| Formula | Symmetry | Case | Theory | Remark | Result |
|---|---|---|---|---|---|
| monoclinic Ag3CuIn2 | Pm, monoclinic | +2.25% shear strain between [001] and [010] | HISS | - | N(E) within ~0.2 eV of E_F 0.218 states/eV per atom; strain energy 1.066 meV/atom; shearing stress 0.751 GPa |
| orthorhombic Sr2YScNi4Zn2 | C222, orthorhombic | on the lattice of Sr2YScPt4Zn2 | HSE06 | - | N(E) within ~0.2 eV of E_F 0.487 states/eV per atom |
| cubic ScIrCoIn | F-43m, cubic | - | optB88-vdW+SOC | - | N(E) within ~0.2 eV of E_F 0.411 states/eV per atom |
| HfIrAl | F-43m | - | vdW-DF2 | - | N(E) within ~0.2 eV of E_F 1.882 states/eV per atom; Fermi-surface average of v_F 1.788 10⁵ m/s |
| monoclinic Pd5Sn | C2/m, monoclinic | +1.5% biaxial strain in the (010) plane | r2SCAN+SOC | - | N(E) within ~0.2 eV of E_F 0.636 states/eV per atom |
| ZnO | P42/mmc | - | r2SCAN+SOC | - | N(E) within ~0.2 eV of E_F 0.031 states/eV per atom |
| tetragonal ScLa2Y | I-4m2, tetragonal | - | HSE06 | doubtful: the average over energy may be far from the value at the Fermi level itself, and can even change the other way | N(E) within ~0.2 eV of E_F 1.539 states/eV per atom |
| hexagonal FeB | P-6m2, hexagonal | - | SCAN | - | N(E) within ~0.2 eV of E_F 0.394 states/eV per atom; Fermi-surface average of v_F 4.019 10⁵ m/s |